Calculated properties

formula, system, functional, remark, result
non-crystalline ZrSiO4, one N2 molecule, rev-vdW-DF2 on r2SCAN+rVV10 geometries, not checked against measurements; a learned potential made the glass, "solution energy E_sol at the lowest-energy site (gas-phase reference, negative = bound, median over 5 simulation cells) 0.30 eV"
non-crystalline GeSe2, one CO2 molecule, PBE0-D3(BJ) on r2SCAN+rVV10 geometries, not checked against measurements; a learned potential made the glass; in some cells counted from a lower form of the glass, "solution energy E_sol at the lowest-energy site (gas-phase reference, negative = bound, median over 5 simulation cells) -0.40 eV"
non-crystalline Na2Si2O5, one Ar atom, r2SCAN on r2SCAN+rVV10 geometries, not checked against measurements; a learned potential made the glass, "solution energy E_sol at the lowest-energy site (gas-phase reference, negative = bound, median over 5 simulation cells) 0.26 eV"
non-crystalline Y2O3, one triplet O2 molecule, r2SCAN+rVV10, "not checked against measurements; a learned potential made the glass; the search can miss sites where the gas takes an electron or reacts; in some cells counted from a lower form of the glass, or the gas is partly an ion, which semilocal DFT favours, or some of the gas's spin passes to the glass, or another electronic state may be lower", "solution energy E_sol at the lowest-energy site (gas-phase reference, negative = bound, median over 5 simulation cells) 0.08 eV; ΔE_sol with ZPE (most stable site, relative to the free gas, < 0 if bound, median of 5 cells) 0.12 eV"